- C4 Nb1 V1 W2 (space group Cmmm): HSE enthalpy of formation -0.18 eV atom⁻¹
- KNaSn2Cl6 (space group R3): SG4 (remark: doubtful: it includes the strain energy of another functional's geometry) enthalpy of formation -1.31 eV atom⁻¹
- La2 Mn2 O3 Te2 (space group Immm): GGA-PBEsol enthalpy of formation -1.99 eV atom⁻¹
- As1 In2 P1 Se6 Te2 (space group P1): GGA-PBEsol enthalpy of formation -0.14 eV atom⁻¹
- Cu4 Li1 Y1 (space group F-43m): r²SCAN enthalpy of formation -0.18 eV atom⁻¹
- C2 P1 Sb1 Sc4 (space group P-6m2): r2SCAN-L enthalpy of formation -0.94 eV atom⁻¹
- Sr3SiO5 (space group P-43m): GGA-PBEsol (remark: doubtful: two programs disagree under PBEsol) enthalpy of formation -2.99 eV atom⁻¹
- Ca1 Cu1 (space group R-3m): rev-vdW-DF2 enthalpy of formation -0.13 eV atom⁻¹
- Mo2 Pt1 Ti1 (space group P42/mmc): DFT-LDA (remark: doubtful: it includes the strain energy of another functional's geometry) enthalpy of formation -0.35 eV atom⁻¹
- H4 P3 Ra4 Sb1 (space group R3m): rMS-RPBEl enthalpy of formation -0.61 eV atom⁻¹
- Bi1 Li1 Zr1 (space group P4/nmm): N12 enthalpy of formation -0.28 eV atom⁻¹
- Cd2 S7 Zn5 (space group R3m): vdW-DF enthalpy of formation -0.93 eV atom⁻¹
- Al3 Ga2 Hf1 (space group P-4m2): SevenNet-0 (machine-learned potential) enthalpy of formation -0.23 eV atom⁻¹
- Ag2 Al1 As1 S4 (space group P1): GGA-PBEsol enthalpy of formation -0.37 eV atom⁻¹
- Lu2 O7 Ta1 Y1 (space group Cmcm): GGA-PBEsol enthalpy of formation -3.46 eV atom⁻¹
- Al1 In1 Se3 (space group Cc): HSE enthalpy of formation -0.82 eV atom⁻¹